DFT results

We ran r²SCAN on W_i in alpha-Al2O3 in R-3c (remark: the guest may have taken a host atom's site) and found that its distance from the W atom to its nearest neighbour, O (charge +5) is 1.85 Å, its distance from the W atom to its nearest neighbour, O (charge +4) is 1.91 Å and its distance from the W atom to its nearest neighbour, O (charge +3) is 2.01 Å.
We ran r²SCAN on W_i in ZrSiO4 in I41/amd (remark: this charge state isn't settled) and found that its distance from the W atom to its nearest neighbour, O (charge +3) is 2.03 Å.